* CuGdLiTe$_4$ (P4/nmm, no. 129): PBEsol, harmonic lowest Γ-point optical phonon frequency (PBEsol, negative if imaginary) 8 cm⁻¹, PBEsol maximum zone-center phonon frequency without the nonanalytic term 221 cm⁻¹, min ω$_{ph}$(q) over cell-doubling q (PBEsol, < 0 if imaginary) -35 cm⁻¹, PBEsol frequency of the most unstable phonon mode (negative, or 0 if no mode is unstable) -35 cm⁻¹, highest phonon frequency calculated with PBEsol 249 cm⁻¹